Calculated properties

Formula, Symmetry, Case, Theory, Remark, Result
TaRu3B, Pm-3m, "neutral Ta vacancy, 35-atom cell", SCAN+rVV10, -, DOS within ~0.4 eV of EF 0.462 states/eV per atom
Rb2PdAgF6, I4/mmm, "neutral F vacancy (site 2 of 2), 30-atom cell", r²SCAN, -, DOS within ~0.4 eV of EF 0.234 states/eV per atom
ThSiSe, I4/mmm, "Ni substituting for Si, 1 in 10", r²SCAN+rVV10, doubtful, DOS within ~0.4 eV of EF 0.267 states/eV per atom
A15 triniobium aluminide, -, "bismuth substituting for niobium, 1 of 24 replaced", LDA, -, DOS within ~0.4 eV of EF 1.034 states/eV per atom
EuGa2Al2, "I4/mmm, no. 139", "neutral antisite gallium on the aluminum sublattice, periodic cell with 25 atoms", TASK, "doubtful: the run may have ended in a false, metastable or unconverged electronic or spin state", DOS within ~0.4 eV of EF 0.476 states/eV per atom; degree of spin polarisation around EF 52.65 %; net spin magnetization integrated over the cell 35.3 μ_B; highest spin moment of any atom 6.552 μ_B
Fe2IrCo2NiGa2, "P-4m2, no. 115", "neutral missing iridium atom, periodic cell with 32 atoms", GGA-PBEsol, -, DOS within ~0.4 eV of EF 0.718 states/eV per atom; degree of spin polarisation around EF -36.36 %; net spin magnetization integrated over the cell 32.64 μ_B; highest spin moment of any atom 2.773 μ_B
Y3Tl, R-3m, "Sn substituting for Tl, under +0.75% of biaxial strain in the (111) plane, 1 in 9", HSE06, -, DOS within ~0.4 eV of EF 1.141 states/eV per atom
γ′-TaCo3, -, "lead substituting for tantalum, 1 of 8 replaced", GGA-PBEsol, -, DOS within ~0.4 eV of EF 1.194 states/eV per atom